{"compound": "clean (010) face of orthorhombic NiSi (Pnma, shortest axis b)", "system": "O atom (bonded to 2 O) of intact adsorbed O3, adsorbate coverage of 0.89 per nm²", "method": "r2SCAN+rVV10", "remark": "the thin slab distorts; the surface is metastable, as it has a lower form; at best metastable, as a reacted form is lower", "shortest O–O bond [Å]": 1.45, "largest bond length d(O–O) [Å]": 1.47, "Δz above the uppermost heavy atom of the adsorbate-free surface [Å]": 1.8}